Calculated properties

formula	symmetry	system	method	average volume per atom [Å³/atom]
SnBe2SiAs4	I-4	-1.6% biaxial strain in the (110) plane	PBEsol	19.8